DFT-r2SCAN run on Hf6PtSb2 (space group P-62m) finished: energy above competing phases = -46 meV/atom, states at Fermi level = 0.49 per eV per atom
DFT-r2SCAN run on In3CdGeN5 (space group P21) finished: energy above competing phases = 19 meV/atom, cohesive energy = 3.69 eV/atom
DFT-r2SCAN run on OsRe5Ti14ScB18 (space group Amm2) finished: energy above competing phases = 33 meV/atom, cohesive energy = 6.74 eV/atom, states at Fermi level = 0.28 per eV per atom
DFT-r2SCAN run on SnNb10Ta2C4P7 (space group P-6m2) finished: energy above competing phases = 14 meV/atom, cohesive energy = 6.64 eV/atom, states at Fermi level = 0.34 per eV per atom
r²SCAN+rVV10 run on Cd3Sr5Sb3F7 (space group P4/nmm) finished: energy above competing phases = 35 meV/atom